isolated Cu adatom on V(110) by DFT (PBEsol) → distance to the nearest V atom (at its lowest site) 2.43 Å, height above the clean surface's outermost atom (at its lowest site) 1.88 Å, Bader charge (at its lowest site) -0.42 e, magnitude of its Hirshfeld spin moment (at its lowest site) 0.00 μB